[r2SCAN] clausthalite (lead monoselenide): length of lattice vector a = 6.179 Å, ρ_calc = 8.058 g/cm³, mean NN distance = 3.089 Å, Pb–neighbour distance averaged over the 6 closest atoms = 3.089 Å; vs measured: a = 6.12 Å (cubic, 298 K), density = 8.1 g/cm³ (clausthalite, cubic, single crystal)
[r2SCAN] Ca2Au3InAl4 (space group P-4m2), neutral Au vacancy (4-fold site), 30-atom cell, from the pure elements: ΔEf = 1.84 eV
[PBEsol] monoclinic CuAlSeTe (space group Cc), (010) facet, 8.2 Å film: surface energy = 0.42 J m⁻²
[HSE06] monoclinic ReI3 (trirhenium nonaiodide) (space group P21/m): calculated maximum bandgap in the neighbourhood of the Fermi energy = 1.334 eV, calculated E_LUMO − E_HOMO = 1.334 eV
[HSE06] trigonal CaCo2P2 (space group P3221), As replacing P, 5.56% As: calculated maximum bandgap in the neighbourhood of the Fermi energy = 0.700 eV, calculated E_LUMO − E_HOMO = 0.700 eV
[r2SCAN] tetragonal Ti2TaMn3 (space group P4/mmm), (110) facet, 4.2 Å film (remark: doubtful: a missing or small moment may come from starting with too little spin, or none): work function Φ = 4.20 eV
[PET-OMat-S+D3(BJ) (machine-learned potential)] orthorhombic MgCdZnS3 (space group Imm2): lowest optical phonon frequency at Γ (imaginary shown as negative) = 57.70 cm⁻¹
[N12] orthorhombic MoW2Ge3Si3 (space group Amm2): calculated band gap = 0.00 eV